With DFT-r2SCAN, we obtain for the (100) FeCo2Si3 surface (space group P2_12_12_1) (slab: large) a r2SCAN-calculated adsorption energy E_ads for COOH of -1.82 eV, a r2SCAN-calculated adsorption energy E_ads for HCOO of -2.35 eV and a r2SCAN adsorption energy difference (COOH minus HCOO) of 0.53 eV.